DFT results

We ran HSE06 on r2SCAN geometries on an O atom (bonded to 1 In, 2 Ga and 1 Zn; 3.44 Å from the defect) at interstitial H (charge -1; as a hydroxyl; nearest metals In at 2.5 Å, Ga at 2.6 Å, In at 2.8 Å, In at 2.8 Å and Zn at 2.9 Å) in low-density a-InGaZnO4 model with ρ = 5.53 g·cm⁻³ (remark: such values missed their lab check; a learned potential made the glass; it may ionize in a larger cell; metals trap two of the electrons, and in HSE06 such forms are almost never as stable as charge +1) and found that its electric quadrupole coupling constant C_Q of the O-17 nucleus is 3.77 MHz.